Calculated properties

r2SCAN run on Ag5CuSn2 (Pm), Cd substituting for Sn (site 4 of 4), 25% Cd finished: lattice constant a = 7.811 Å, lattice constant b = 4.723 Å, lattice constant c = 7.824 Å, mean distance from the doped site to its 12 nearest neighbours = 2.940 Å, change in volume per atom = -1.337 %
PBEsol run on Hf2CN (R-3m, #166) finished: lattice constant a = 3.222 Å, lattice constant c = 15.79 Å
r2SCAN run on hafnium ditelluride (HfTe2), two-dimensional (2D) nanosheet finished: lattice constant a = 4.016 Å, mean distance to the nearest neighbour = 2.890 Å, height between the outermost atoms = 3.452 Å, mean distance from Te to its 3 nearest neighbours = 2.890 Å
PBE run on 4H-silicon carbide (P6_3mc, #186) finished: lattice constant a = 3.100 Å, lattice constant c = 10.15 Å [expt.: a = 3.073, c = 10.053 Å (4H, 300 K, X-ray diffraction)]
PBE run on MgHgZn2O4 (P3m1, #156) finished: lattice constant a = 3.346 Å, lattice constant c = 11.25 Å, density = 6.391 g/cm³, mean distance to the nearest neighbour = 2.021 Å, shortest distance between two atoms = 1.963 Å
PBEsol run on SnTe (I4/mmm), under +1% of biaxial strain in the (001) plane finished: lattice constant a = 4.485 Å, lattice constant c = 6.270 Å
PBEsol run on HgZn5S3Se3 (P3m1, #156), substitutional Mg on the Zn site (MgZn) (site 1 of 5), 1 in 15 finished: lattice constant a = 3.956 Å, lattice constant c = 19.49 Å, mean distance from the doped site to its 4 nearest neighbours = 2.528 Å, change in volume per atom = 0.909 %
r2SCAN run on HfTa2NbC4 (P-1, #2) finished: lattice constant a = 3.186 Å, lattice constant b = 5.520 Å, lattice constant c = 5.524 Å, density = 12.35 g/cm³, mean distance to the nearest neighbour = 2.237 Å, mean distance from Hf to its 6 nearest neighbours = 2.281 Å